First-principles data

We ran RPBE on the (110) face of CsCl-type CoGa (slab: large) and found that its H adsorption energy (RPBE) is -0.29 eV, its Cl adsorption energy (RPBE) is -0.62 eV and its RPBE adsorption energy difference E_ads(H) − E_ads(Cl) is 0.33 eV.
When the (0001) surface of Hf3C2Sb2 [R-3m] (slab: large) is calculated with RPBE, the H adsorption energy (RPBE) is 1.13 eV, the RPBE-calculated adsorption energy E_ads for OH is 1.66 eV and the DFT-RPBE adsorption energy of atomic hydrogen minus that of OH is -0.53 eV.
We ran RPBE on the (10-14) surface of CaSnAs2 [R-3m] and found that its H adsorption energy (RPBE) is 0.00 eV.
We ran RPBE on the (0001) face of Rh3SbTe2 [No. 194] and found that its H adsorption energy (RPBE) is 0.03 eV.
We ran RPBE on the (110) face of SrAl3 [No. 63] and found that its H adsorption energy (RPBE) is -0.38 eV.
We ran RPBE on the (0001) face of Co5Ni4Al11 [No. 166] (slab: large) and found that its H adsorption energy (RPBE) is -0.22 eV, its N adsorption energy (RPBE) is 0.07 eV and its RPBE adsorption energy difference E_ads(H) − E_ads(N) is -0.30 eV.
When the (110) face of Cu4Pd12S7 [No. 217] is calculated with RPBE, the H adsorption energy (RPBE) is -0.12 eV.
When the (001) surface of Nb3Mo3Hg [P4/nmm] is calculated with RPBE, the H adsorption energy (RPBE) is 0.59 eV, the RPBE-calculated adsorption energy E_ads for OH is 0.60 eV and the DFT-RPBE adsorption energy of atomic hydrogen minus that of OH is -0.01 eV.
We ran RPBE on the (001) face of Mn2AlSi [No. 139] (slab: large) and found that its H adsorption energy (RPBE) is -0.50 eV, its N adsorption energy (RPBE) is -1.29 eV and its RPBE adsorption energy difference E_ads(H) − E_ads(N) is 0.79 eV.
We ran RPBE on the (110) surface of Cu6SbAs [I213] and found that its H adsorption energy (RPBE) is 0.17 eV, its RPBE-calculated adsorption energy E_ads for CH3 is 1.09 eV and its DFT-RPBE adsorption energy of atomic hydrogen minus that of CH3 is -0.92 eV.
When the (112) surface of Li2Pt2Ga3Si [P-4m2] (slab: large) is calculated with RPBE, the H adsorption energy (RPBE) is -0.04 eV, the S adsorption energy (RPBE) is -1.46 eV and the RPBE adsorption energy difference E_ads(H) − E_ads(S) is 1.42 eV.
We ran RPBE on the (001) face of Ti12Mo4N15 [No. 139] (slab: large) and found that its H adsorption energy (RPBE) is -0.37 eV, its N adsorption energy (RPBE) is -0.98 eV and its RPBE adsorption energy difference E_ads(H) − E_ads(N) is 0.61 eV.
We ran RPBE on the (001) face of Cu5Hg2BeGe2Te10 [No. 121] and found that its H adsorption energy (RPBE) is 1.08 eV, its RPBE-calculated adsorption energy E_ads for CO is -0.45 eV and its DFT-RPBE adsorption energy of atomic hydrogen minus that of CO is 1.53 eV.
When LaCd11 [No. 141] (slab: large) is calculated with RPBE (remark: relaxed again to a volume 9% larger than its try's), the H adsorption energy (RPBE) is 0.02 eV, the RPBE-calculated adsorption energy E_ads for CO is -0.54 eV and the DFT-RPBE adsorption energy of atomic hydrogen minus that of CO is 0.56 eV.
When Li3Ni2Zn8 [No. 217] is calculated with RPBE (remark: relaxed again to a volume 9% larger than its try's), the H adsorption energy (RPBE) is -0.45 eV.
When the (0001) face of Ti2ZnN [No. 164] (slab: large) is calculated with RPBE, the H adsorption energy (RPBE) is 0.04 eV.